Within PBE, PtCu (space group Amm2) is found to have a density of states within about 0.2 eV of the Fermi level of 0.865 states/eV per atom and a mean Fermi velocity of 4.349 10⁵ m/s. Cd3SnS2Te2 (space group P4/mmm) was studied in PET-OMat-S (machine-learned potential), where its elastic constant C44 equals 17.41 GPa, its Poisson's ratio (Hill average) equals 0.309, its longitudinal speed of sound in a polycrystal equals 3.592 km/s, its transverse speed of sound in a polycrystal equals 1.887 km/s and its elastic Debye temperature equals 211.6 K.